Crystal; Space group; System; Method; Remark; Net spin moment of the cell [μB]; Largest spin moment on one atom [μB]
ordered Mg0.5Cd0.5S0.75Te0.25; R3m, #160; arsenic substitutional on tellurium (As(Te)), 1 in 4; r²SCAN+D3(BJ); doubtful: the moment doesn't fit the electron count, so bands are partly filled on this k-mesh; 0.778; 0.297
Rb2Zn2OS2; C2/m; neutral Zn vacancy, 28-atom cell; LDA; doubtful: the moment doesn't fit the electron count, so bands are partly filled on this k-mesh; 1.334; 0.538
Ba6Ni5O15; R32, #155; germanium substitutional on nickel (Ge(Ni)) (site 3 of 3), 1 in 5; r²SCAN; -; 2; 1.640
SnSb2Te4; R-3m, #166; niobium substitutional on antimony (Nb(Sb)), 1 in 8; LDA (VWN); -; 1.999; 1.203
CaSc2MoO6; R3; neutral Sc-on-Mo antisite, 40-atom cell; r²SCAN+rVV10; -; 5; 1.002
α-K3NiO2; -; neutral vacant potassium site (Va(K)) (4-fold site), 24-atom cell; PBEsol; -; 5; 0.894
Ba4IrO6; R-3c, #167; platinum substitutional on iridium (Pt(Ir)), 1 in 4; SOGGA11; -; 3.001; 0.558
Sr4IrO6; R-3c, #167; phosphorus substitutional on oxygen (P(O)), 1 in 24; r²SCAN+D3(BJ)-ATM; -; 3; 0.512